Calculated properties

hexagonal BeSnS₂ (space group P-6m2, no. 187) by GGA-PBE → electron effective mass m* 1.11 m0
orthorhombic AlIn₃N₂Sb₂ (space group Pmm2, no. 25), -1.6% [010] uniaxial strain by GGA-PBEsol → a-axis lattice constant 3.298 Å, lattice parameter b 4.220 Å, lattice constant c 12.56 Å, ρ 6.107 g cm⁻³, mean distance to the closest neighbouring atom 2.263 Å, shortest Sb–neighbor distance in the first coordination shell 2.691 Å